{"compound": "trigonal Zn5Te4Se", "space_group": "P3m1", "method": "HSE06+D3", "volume [Å³/atom]": 26.5}
{"compound": "monoclinic WMoTe4", "space_group": "Cm", "system": "temperature: 600, bands: hse06, carriers: holes, doping: 19", "method": "strained cells' levels (r2SCAN, without spin-orbit coupling)", "DP constant for holes [eV]": 1.4}